Formula & Space group & Functional & Result \\
\hline
K$_{2}$TiF$_{6}$ (potassium hexafluorotitanate) & P$\bar{3}$m1 & DFT (r2SCAN) & in-plane (ab) electron effective mass 26 m_e \\
La5O4(SeO3)2Br3 & C2/m & DFT (r2SCAN) & Br 4p electron count per atom (filled states) 5.5; DOS-weighted average of E − E$_{VBM}$ over occupied Br 4p states -0.84 eV; O 2p electron count per atom (filled states) 4.8; DOS-weighted average of E − E$_{VBM}$ over occupied O 2p states -2.19 eV \\